{"formula": "MoSi2-type AlAu2", "case": "Zn on the Al site, 1 out of 16", "xc": "SOGGA11", "DOS near EF (about ±0.4 eV) [states/eV per atom]": 0.256}
{"formula": "D024 Pd3Ti", "sg": "P6_3/mmc", "xc": "BEEF-vdW", "DOS near EF (about ±0.4 eV) [states/eV per atom]": 0.632}
{"formula": "Pt2Ni12Ge7", "sg": "P-6", "xc": "DFT-r2SCAN", "DOS near EF (about ±0.4 eV) [states/eV per atom]": 0.440}
{"formula": "ZnTi2N MAX phase", "case": "Mo on the Zn site, 1 out of 8", "xc": "r2SCAN+rVV10", "DOS near EF (about ±0.4 eV) [states/eV per atom]": 0.584}
{"formula": "rhombohedral Ga4Co3", "sg": "R-3m", "case": "Fe on the Co site (11-fold site), 1 out of 12", "xc": "DFT-PBEsol", "DOS near EF (about ±0.4 eV) [states/eV per atom]": 0.753, "spin polarization near EF [%]": -9.57, "net spin magnetic moment per cell [μB]": 1.544, "largest local magnetic moment (spin contribution) [μB]": 1.053}
{"formula": "PtCu3", "sg": "I4/mmm", "xc": "DFT-PBEsol", "DOS near EF (about ±0.4 eV) [states/eV per atom]": 0.389}
{"formula": "B2 AlRu", "xc": "TM", "DOS near EF (about ±0.4 eV) [states/eV per atom]": 0.765}
{"formula": "orthorhombic Al4FeY", "sg": "Pmma", "xc": "DFT-r2SCAN", "DOS near EF (about ±0.4 eV) [states/eV per atom]": 0.484}
{"formula": "trigonal MoNb2CN2", "sg": "P3m1", "case": "Pb on the Nb site (next to 3 C and 3 N), 1 out of 8", "xc": "DFT-PBEsol", "DOS near EF (about ±0.4 eV) [states/eV per atom]": 0.201}
{"formula": "monoclinic Sn5Ge7", "sg": "P2", "case": "neutral Ge vacancy (site 1 of 4), 24 atoms per supercell", "xc": "DFT-PBEsol", "DOS near EF (about ±0.4 eV) [states/eV per atom]": 0.299}
{"formula": "MoCuO4-III", "case": "Mg on the Cu site, 1 out of 4", "xc": "DFT-PBEsol", "remark": "not the ground state", "DOS near EF (about ±0.4 eV) [states/eV per atom]": 0.223, "spin polarization near EF [%]": -23.11, "net spin magnetic moment per cell [μB]": 2.939, "largest local magnetic moment (spin contribution) [μB]": 0.588}
{"formula": "trigonal Sn3Pd2Y3", "sg": "P31m", "case": "Pt on the Pd site, 1 out of 6", "xc": "DFT-PBEsol", "DOS near EF (about ±0.4 eV) [states/eV per atom]": 0.477}
{"formula": "cubic AgPdY2", "sg": "Fm-3m", "xc": "AM05", "DOS near EF (about ±0.4 eV) [states/eV per atom]": 0.737}
{"formula": "monoclinic Mo3VNb", "sg": "C2/c", "case": "W on the Mo site (next to 7 Mo, 6 Nb and 1 V), 1 out of 18", "xc": "DFT-r2SCAN", "DOS near EF (about ±0.4 eV) [states/eV per atom]": 0.594}
{"formula": "rhombohedral Al8C3N4", "sg": "R-3m", "case": "Mg on the Al site (next to 3 C), 1 out of 24", "xc": "DFT-HSE06", "DOS near EF (about ±0.4 eV) [states/eV per atom]": 0.105}
{"formula": "Ni2AgIn", "sg": "P-6m2", "case": "Hg substituting for Ag (site 2 of 3), 1 in 9", "xc": "DFT (LDA)", "DOS near EF (about ±0.4 eV) [states/eV per atom]": 0.970}
{"formula": "orthorhombic IrSr", "sg": "Pnma", "xc": "LAK", "DOS near EF (about ±0.4 eV) [states/eV per atom]": 0.496}
{"formula": "monoclinic SnGe4", "sg": "Cm", "xc": "DFT-HSE06", "DOS near EF (about ±0.4 eV) [states/eV per atom]": 0.016}
{"formula": "Mg2Rh2Al", "sg": "P4/mbm", "case": "neutral Mg vacancy, 40-atom cell", "xc": "DFT-HSE06", "DOS near EF (about ±0.4 eV) [states/eV per atom]": 0.154}
{"formula": "Zr2Co2Zn", "sg": "C2/m", "xc": "DFT-PBEsol", "remark": "doubtful: it relaxed to a cell whose proportions differ from the given one's by over 8%", "DOS near EF (about ±0.4 eV) [states/eV per atom]": 0.894}
{"formula": "trigonal Mn3Ta", "sg": "P3m1", "case": "neutral antisite Ta on the Mn sublattice (site 3 of 5), 36 atoms per supercell", "xc": "DFT-PBEsol", "remark": "not the ground state; doubtful", "DOS near EF (about ±0.4 eV) [states/eV per atom]": 1.283, "spin polarization near EF [%]": -6.82, "net spin magnetic moment per cell [μB]": 7.312, "largest local magnetic moment (spin contribution) [μB]": 2.656}
{"formula": "orthorhombic RhZrGe", "sg": "Pnma", "xc": "DFT (LDA)", "DOS near EF (about ±0.4 eV) [states/eV per atom]": 0.645}
{"formula": "Ba5Ge2Bi", "sg": "Fmmm", "case": "Al substituting for Ge, 1 in 8", "xc": "DFT (LDA)", "DOS near EF (about ±0.4 eV) [states/eV per atom]": 0.557}
{"formula": "LaSc2Ni", "sg": "P4/mmm", "case": "Mn substituting for Ni, 1 in 8", "xc": "MS-PBEl", "DOS near EF (about ±0.4 eV) [states/eV per atom]": 1.081}
{"formula": "NiB", "sg": "C2/c", "case": "neutral H interstitial, 32-atom cell", "xc": "MS-PBEl", "DOS near EF (about ±0.4 eV) [states/eV per atom]": 0.434}
{"formula": "Zr5Sn3Si", "sg": "P63/mcm", "xc": "DFT (LDA)", "DOS near EF (about ±0.4 eV) [states/eV per atom]": 0.599}
{"formula": "hexagonal AuMgBa", "sg": "P-6m2", "xc": "DFT-r2SCAN", "DOS near EF (about ±0.4 eV) [states/eV per atom]": 0.733}
{"formula": "monoclinic W3NbS3Se5", "sg": "Pm", "xc": "GFN1-xTB (tight binding)", "DOS near EF (about ±0.4 eV) [states/eV per atom]": 0.371}
{"formula": "monoclinic Nb2Ta4W", "sg": "Cm", "xc": "WC", "DOS near EF (about ±0.4 eV) [states/eV per atom]": 1.185}
{"formula": "orthorhombic Zn4Mn3Sc2", "sg": "Fmmm", "xc": "r2SCAN+rVV10", "DOS near EF (about ±0.4 eV) [states/eV per atom]": 0.588}
{"formula": "rhombohedral Ni4SrO8", "sg": "R-3m", "xc": "mBEEF", "DOS near EF (about ±0.4 eV) [states/eV per atom]": 0.477, "spin polarization near EF [%]": 48.54, "largest local magnetic moment (spin contribution) [μB]": 1.446}
{"formula": "trigonal Hf3S5Te", "sg": "P3m1", "xc": "OFR2", "remark": "doubtful", "DOS near EF (about ±0.4 eV) [states/eV per atom]": 0.191}